Simulation summary

At the r2SCAN+rVV10 level, the reaction C2H3O2* → C2H3O* + O* at a full inhibitor layer of acetic acid (bound by AcOH → C2H3O2* + ½ H2; 5.2 per nm²) on bare TaN(100) (cubic, distorted) (in-plane cell area 1.54 nm²) (remark: this method missed its lab check on layers' densities and losses; the ideal slab's distortion is peculiar to this cell; the products may lie far above their lowest places) shows an energy change of reaction, with the products still adsorbed of 1.81 eV. According to ωB97M-V//r2SCAN+rVV10, the reaction O-H* + MoO2(acac)2 → O-MoO2(acac)* + Hacac (MoO2(acac)2 = bis(acetylacetonato)dioxomolybdenum) at a full inhibitor layer of acetylacetone (enol) (bound by Hacac + OH* → C5H7O2* + H2O; 3.6 per nm²), less one molecule per cell, on amorphous Al2O3 with 7.2×10¹⁴ OH/cm² (in-plane cell area 1.11 nm²) (remark: not checked against measurements; one patch of a glass that a learned potential made; the inhibitors move aside, over an unknown barrier; the slab has a lower form) has an E(adsorbed products) − E(separated reactants) of -0.44 eV and an overall reaction energy, separated reactants to separated products of 0.17 eV. At the optB88-vdW//r2SCAN+rVV10 level, the reaction [C4H9S]* + MoO2Br2 → Br* + [C4H9S]MoO2Br* at a full inhibitor layer of butanethiol (bound by BuSH → C4H9S* + ½ H2; 6.1 per nm²), less one molecule per cell, on bare tungsten(110) (in-plane cell area 1.48 nm²) (remark: not checked against measurements; the reference layer relaxed to a lower form) shows an E(adsorbed products) − E(separated reactants) of -3.36 eV and an overall reaction energy, separated reactants to separated products of 0.69 eV. At the optB88-vdW//r2SCAN+rVV10 level, the reaction C12H28NSi* + H2O → SiMe2(nOct)(NMe2) + OH* at a full inhibitor layer of (dimethylamino)dimethyl(octyl)silane (bound by SiMe2(nOct)(NMe2) → SiC12H28N* + ½ H2; 1.3 per nm²) on bare Cu(111) (1.48 nm² cell) (remark: r2SCAN+rVV10 missed its lab check on layers' densities and losses) shows an E(adsorbed products) − E(separated reactants) of -0.74 eV, an overall reaction energy, separated reactants to separated products of 1.15 eV, an E(separated products) − E(separated reactants), with the surface annealed of 1.01 eV and an E_des of the gaseous product of 1.89 eV. According to HSE06-D3(BJ)//r2SCAN+rVV10, the reaction Ru(cymene)(chd) → C16H21Ru* + H* (by C-H scission; Ru(cymene)(chd) = (1,3-cyclohexadiene)(p-cymene)ruthenium) on amorphous MoO3 surface bearing 4.1 OH groups per square nanometer, a model of the native oxide on Mo metal (in-plane cell area 1.46 nm²) (remark: not checked against measurements; its electronic state is in doubt; one patch of a glass that a learned potential made) has an annealed-surface reaction energy, separated reactants to adsorbed products of -2.59 eV. According to optB88-vdW//r2SCAN+rVV10, the reaction O-H* + Ru(tmm)(CO)3 → O-Ru(CO)3(tmm·H)* (Ru(tmm)(CO)3 = tricarbonyl(trimethylenemethane)ruthenium) at a full inhibitor layer of aniline (bound by aniline + OH* → C6H6N* + H2O; 3.6 per nm²), less one molecule per cell, on OH-terminated wz-CoO(0001), 5.7 bridge-bonded OH per nm², a model for cobalt's native oxide (in-plane cell area 1.40 nm²) (remark: not checked against measurements; other bonds change too; this method nearly closes the oxide's gap) has an E(adsorbed products) − E(separated reactants) of -0.25 eV. At the r2SCAN+rVV10 level, the reaction O-H* + HfCpCl3 → O-HfCl3* + CpH (HfCpCl3 = trichloro(cyclopentadienyl)hafnium) at a full inhibitor layer of acetylacetone (enol) (bound by Hacac + OH* → C5H7O2* + H2O; 3.3 per nm²) on amorphous HfO2 with 6.7×10¹⁴ OH/cm² (in-plane cell area 1.19 nm²) (remark: not checked against measurements; a surface atom is drawn up, over an unknown barrier; one patch of a glass that a learned potential made) shows an E(adsorbed products) − E(separated reactants) of 0.53 eV and an overall reaction energy, separated reactants to separated products of 0.98 eV. According to r2SCAN+rVV10, the reaction Ru(chd)(CO)2* + H2 → Ru(chd)(CO)2(H2) (which leaves the surface) on AlN(0001), with NH2 on three in four of the top Al atoms and NH3 on the rest, carrying the product of Ru(chd)(CO)3 → Ru(chd)(CO)2* + CO (1.00 nm² cell) (remark: not checked against measurements; the gaseous product is hardly bound there; the polar slab has an unscreened field; the surface rearranged as it relaxed) has an E(adsorbed products) − E(separated reactants) of -0.15 eV. According to rev-vdW-DF2//r2SCAN+rVV10, the reaction Ru(dmpd)* + H2 → RuH* + Hdmpd on methylated amorphous SiO2 (a model of SiOCH), with 2.8 Si-CH3 and 1.4 OH per nm², carrying the product of O-H* + Ru(dmpd)2 → O-Ru(dmpd)* + Hdmpd (in-plane cell area 1.45 nm²) (remark: not checked against measurements; one patch of a glass that a learned potential made; the precursor's own reaction is doubtful; the slab may have a lower form) has an E(adsorbed products) − E(separated reactants) of -0.29 eV, an overall reaction energy, separated reactants to separated products of 3.36 eV, an E(separated products) − E(separated reactants), with the surface annealed of 2.95 eV and an E_des of the gaseous product of 3.65 eV. At the rev-vdW-DF2//r2SCAN+rVV10 level, the reaction [C4H9S]* + MoCl5 → Cl* + [C4H9S]MoCl4 at a full inhibitor layer of butanethiol (bound by BuSH → C4H9S* + ½ H2; 5.0 per nm²) on Mo(110)-(2×1)-O (0.5 ML, threefold hollow sites) (in-plane cell area 1.82 nm²) (remark: not checked against measurements) shows an E(adsorbed products) − E(separated reactants) of -1.37 eV. According to HSE06-D3(BJ)//r2SCAN+rVV10, the reaction MoCl5 → MoCl4* + Cl* at a full inhibitor layer of butanethiol (bound by BuSH + OH* → C4H9S* + H2O; 5.8 per nm²), less one molecule per cell, on hydroxylated hexagonal La2O3(0001), with 10.0 OH per nm² (1.20 nm² cell) (remark: not checked against measurements; other bonds change too; the inhibitors move aside, over an unknown barrier; the slab has a lower form; the surface has many forms, and lower ones may exist) has an E(adsorbed products) − E(separated reactants) of -0.68 eV. At the r2SCAN+rVV10 level, the reaction Ru(CO)3(tmm·H)* + H2 → RuH(CO)3(tmm·H)* + H* (with that H on an atom that held the fragment) on amorphous WO3 with 4.1 OH per nm² (a model of tungsten's native oxide), carrying the product of O-H* + Ru(tmm)(CO)3 → O-Ru(CO)3(tmm·H)* (in-plane cell area 1.46 nm²) (remark: not checked against measurements; a product has no bond to the surface, and might desorb; one patch of a glass that a learned potential made; other bonds change too) shows an annealed-surface reaction energy, separated reactants to adsorbed products of -0.20 eV. At the rev-vdW-DF2//r2SCAN+rVV10 level, the reaction [C6H5S]* + Ru(tmm)(CO)3 → [C6H5S]Ru(tmm)(CO)2* + CO (Ru(tmm)(CO)3 = tricarbonyl(trimethylenemethane)ruthenium) at a full inhibitor layer of benzenethiol (bound by PhSH → C6H5S* + ½ H2; 1.9 per nm²) on bare ruthenium(0001) (in-plane cell area 1.57 nm²) (remark: not checked against measurements) shows an E(adsorbed products) − E(separated reactants) of -1.08 eV and an overall reaction energy, separated reactants to separated products of 0.53 eV. According to rev-vdW-DF2//r2SCAN+rVV10, the reaction O-H* + Hf(MeCp)2Me2 → O-Hf(MeCp)Me2* + MeCpH (Hf(MeCp)2Me2 = dimethylbis(methylcyclopentadienyl)hafnium) on TiN(111), with a full layer of O in the places of the next N, and H on one O in three (1.62 nm² cell) (remark: not checked against measurements) has an overall reaction energy, separated reactants to separated products of -0.75 eV. At the optB88-vdW//r2SCAN+rVV10 level, the reaction N-H* + MoCp2H2 → N-MoH2(C5H5)* + CpH (MoCp2H2 = bis(cyclopentadienyl)dihydridomolybdenum) at a full inhibitor layer of acetic acid (bound by AcOH + NH2* → C2H3O2* + NH3; 4.3 per nm²) on amorphous Si3N4 with 4.3 NH2 and 4.3 NH per nm² (1.16 nm² cell) (remark: not checked against measurements; its edge-sharing tetrahedra may be unusually reactive; one patch of a glass that a learned potential made; other bonds change too; the slab has a lower form) shows an E(adsorbed products) − E(separated reactants) of 0.90 eV and an overall reaction energy, separated reactants to separated products of 1.99 eV. At the HSE06-D3(BJ)//r2SCAN+rVV10 level, the reaction Ru(tmm)(CO)3 → Ru(tmm)(CO)2* + CO (Ru(tmm)(CO)3 = tricarbonyl(trimethylenemethane)ruthenium) on H-terminated 4H-SiC(0001) (one H per surface Si atom) (in-plane cell area 0.98 nm²) (remark: not checked against measurements; on the hexagonally stacked one of this polytype's two terraces) shows an E(adsorbed products) − E(separated reactants) of 0.75 eV, an overall reaction energy, separated reactants to separated products of 0.92 eV and an E_des of the gaseous product of 0.17 eV.